DFT results

1. trigonal Pt2Al3 in P-3m1, unsupported nanowire of diameter 0.44 nm with its axis along [10-10], made, 7 atoms per unit cell, composition Al4Pt3, T = 300 K, transport along the wire axis: PBEsol on rescaled r2SCAN geometries (remark: not checked against measurements; partly reconstructed from the ideal cut) Sharvin conductance at a Fermi-level offset of -0.2 eV 0.997 G₀, Sharvin conductance at a Fermi-level offset of -0.1 eV 0.924 G₀, Sharvin conductance at a Fermi-level offset of +0.1 eV 0.802 G₀, Sharvin conductance at a Fermi-level offset of +0.2 eV 1.00 G₀
2. tetragonal Al3Hf in I4/mmm, unsupported nanowire of diameter 0.97 nm with its axis along [110], made, Al3Ti-type (D022), 24 atoms per axial period, composition Al18Hf6, 300 K, transport along the wire: DFT-r2SCAN (remark: not checked against measurements) Sharvin conductance at a Fermi-level offset of -0.2 eV 2.57 G₀, Sharvin conductance at a Fermi-level offset of -0.1 eV 4.00 G₀, Sharvin conductance at a Fermi-level offset of +0.1 eV 4.94 G₀, Sharvin conductance at a Fermi-level offset of +0.2 eV 4.23 G₀
3. tetragonal diplatinum silicide in I4/mmm, unsupported nanowire of diameter 0.63 nm with its axis along [100], made, 8 atoms per unit cell, composition Pt5Si3, T = 300 K, transport along the wire axis: PBEsol on rescaled r2SCAN geometries (remark: not checked against measurements; partly reconstructed from the ideal cut; gapped, so only thermal carriers conduct and the value is very unsure) G_ball 1.28 G₀, Sharvin conductance per unit area 0.318 ×10¹⁵ S/m², Sharvin conductance per unit area relative to the bulk value 0.636, conductivity relative to bulk at the same constant relaxation time 0.408
4. TaSi2 in P6222, free-standing 1 nm diameter [0001] nanowire, 36 atoms per repeat, as Ta12Si24, 300 K, current along the wire: DFT-r2SCAN (remark: not checked against measurements; partly reconstructed from the ideal cut) G_ball 1.89 G₀, Sharvin conductance per unit area 0.185 ×10¹⁵ S/m², Sharvin conductance per unit area relative to the bulk value 0.553, conductivity relative to bulk at the same constant relaxation time 0.194
5. cubic zirconium mononitride in Fm-3m, unsupported nanowire of diameter 0.62 nm with its axis along [111], made, 20 atoms per unit cell, composition Zr10N10, T = 300 K, transport along the wire axis: PBEsol on rescaled r2SCAN geometries (remark: not checked against measurements) Sharvin conductance at a Fermi-level offset of -0.1 eV 0.519 G₀
6. Cu2Al3 in P-3m1, free-standing 0.61 nm diameter [0001] nanowire, 10 atoms per repeat, as Al6Cu4, 300 K, current along the wire: RPBE on rescaled r2SCAN geometries (remark: not checked against measurements; partly reconstructed from the ideal cut) Sharvin conductance at a Fermi-level offset of -0.2 eV 3.40 G₀, Sharvin conductance at a Fermi-level offset of -0.1 eV 1.46 G₀, Sharvin conductance at a Fermi-level offset of +0.1 eV 0.520 G₀, Sharvin conductance at a Fermi-level offset of +0.2 eV 2.31 G₀
7. OsAl in Pm-3m, free-standing 0.57 nm diameter [110] nanowire, 8 atoms per repeat, as Al4Os4, 300 K, current along the wire: DFT-r2SCAN (remark: not checked against measurements; partly reconstructed from the ideal cut) Sharvin conductance at a Fermi-level offset of -0.2 eV 2.00 G₀, Sharvin conductance at a Fermi-level offset of -0.1 eV 1.70 G₀, Sharvin conductance at a Fermi-level offset of +0.1 eV 1.36 G₀, Sharvin conductance at a Fermi-level offset of +0.2 eV 2.89 G₀
8. CuAl2 in I4/mcm, free-standing 1.35 nm diameter [100] nanowire, 60 atoms per repeat, as Al40Cu20, 300 K, current along the wire: RPBE on rescaled r2SCAN geometries (remark: not checked against measurements; partly reconstructed from the ideal cut) G_ball 7.38 G₀, Sharvin conductance per unit area 0.382 ×10¹⁵ S/m², Sharvin conductance per unit area relative to the bulk value 0.406, conductivity relative to bulk at the same constant relaxation time 0.155